Cd$_{0.0625}$Zn$_{0.9375}$O/Mg$_{0.1875}$Zn$_{0.8125}$O (substrate: GaN(0001)) by HSE06 + SOC → conduction band step from the first layer to the second layer 0.427 eV, calculated E$_g$(first layer) 2.264 eV, calculated E$_g$(second layer) 2.844 eV
GaAs/GaAs$_{0.625}$P$_{0.375}$ (substrate: GaAs(001)) by HSE06 + SOC → conduction band step from the first layer to the second layer 0.196 eV, valence band step from the second layer to the first layer 0.105 eV, calculated E$_g$(first layer) 1.304 eV, calculated E$_g$(second layer) 1.605 eV
Si/Si0.59375Ge0.40625 on Si(001) by HSE06 + SOC → conduction band step from the first layer to the second layer 0.137 eV, valence band step from the second layer to the first layer -0.429 eV, calculated E$_g$(first layer) 1.123 eV, calculated E$_g$(second layer) 0.831 eV
In$_{0.5625}$Al$_{0.4375}$As$_{0.8125}$Sb$_{0.1875}$/GaSb (substrate: GaSb(001)) by HSE06 + SOC → conduction band step from the first layer to the second layer 0.344 eV, valence band step from the second layer to the first layer -0.549 eV, calculated E$_g$(first layer) 0.795 eV, calculated E$_g$(second layer) 0.589 eV
GaAs$_{0.5}$P$_{0.5}$/AlAs$_{0.375}$P$_{0.625}$ (substrate: AlAs$_{0.375}$P$_{0.625}$(001)) by HSE06 + SOC → conduction band step from the first layer to the second layer -0.579 eV, valence band step from the second layer to the first layer 0.647 eV, calculated E$_g$(first layer) 2.010 eV, calculated E$_g$(second layer) 2.078 eV
In$_{0.25}$Al$_{0.0625}$Ga$_{0.6875}$N/GaN (substrate: GaN(10$\bar{1}$0)) by HSE06 + SOC → conduction band step from the first layer to the second layer 0.515 eV, calculated E$_g$(first layer) 2.466 eV, calculated E$_g$(second layer) 3.222 eV
In$_{0.75}$Ga$_{0.25}$P/GaAs$_{0.3125}$P$_{0.6875}$ (substrate: GaAs(001)) by HSE06 + SOC → conduction band step from the first layer to the second layer 0.227 eV, valence band step from the second layer to the first layer -0.185 eV, calculated E$_g$(first layer) 1.615 eV, calculated E$_g$(second layer) 1.656 eV
In0.3125Al0.5625Ga0.125N/In0.1875Al0.8125N on GaN(0001) by HSE06 + SOC → conduction band step from the first layer to the second layer 0.652 eV, calculated E$_g$(first layer) 2.855 eV, calculated E$_g$(second layer) 3.668 eV
Ba$_{0.5}$Sr$_{0.5}$Sn$_{0.5}$Ti$_{0.5}$O$_3$/KNbO$_3$ (substrate: SrTiO$_3$(001)) by a dielectric-dependent hybrid + SOC (remark: this method failed a lab check: barrier for electrons) → conduction band step from the first layer to the second layer -2.135 eV
Zn0.3125Cd0.6875S0.75Se0.25/CdS on InP(001) by HSE06 + SOC → conduction band step from the first layer to the second layer -0.172 eV, valence band step from the second layer to the first layer 0.254 eV, calculated E$_g$(first layer) 2.010 eV, calculated E$_g$(second layer) 2.092 eV
In$_{0.5625}$Al$_{0.4375}$As$_{0.875}$Sb$_{0.125}$/In$_{0.5625}$Al$_{0.4375}$As$_{0.5625}$P$_{0.4375}$ (substrate: InP(001)) by HSE06 + SOC → conduction band step from the first layer to the second layer 0.219 eV, valence band step from the second layer to the first layer 0.357 eV, calculated E$_g$(first layer) 1.039 eV, calculated E$_g$(second layer) 1.614 eV
InP/In0.5Al0.5As0.8125P0.1875 on InP(110) by HSE06 + SOC → conduction band step from the first layer to the second layer 0.263 eV, valence band step from the second layer to the first layer -0.142 eV, calculated E$_g$(first layer) 1.384 eV, calculated E$_g$(second layer) 1.505 eV
GaAs/Al$_{0.5}$Ga$_{0.5}$As$_{0.875}$P$_{0.125}$ (substrate: GaAs(001)) by HSE06 + SOC → conduction band step from the first layer to the second layer 0.291 eV, valence band step from the second layer to the first layer 0.333 eV, calculated E$_g$(first layer) 1.304 eV, calculated E$_g$(second layer) 1.928 eV
In$_{0.75}$Al$_{0.25}$As/In$_{0.8125}$Ga$_{0.1875}$As$_{0.6875}$P$_{0.3125}$ (substrate: InP(110)) by HSE06 + SOC → conduction band step from the first layer to the second layer -0.173 eV, valence band step from the second layer to the first layer 0.026 eV, calculated E$_g$(first layer) 0.900 eV, calculated E$_g$(second layer) 0.753 eV
Al0.4375Ga0.5625P/AlAs0.1875P0.8125 on Al0.25Ga0.75P(001) by HSE06 + SOC → conduction band step from the first layer to the second layer -0.351 eV, valence band step from the second layer to the first layer 0.165 eV, calculated E$_g$(first layer) 2.229 eV, calculated E$_g$(second layer) 2.042 eV
KTaO$_3$/KSbO$_3$ (substrate: SrTiO$_3$(001)) by a dielectric-dependent hybrid + SOC (remark: this method failed a lab check: barrier for electrons) → conduction band step from the first layer to the second layer -2.577 eV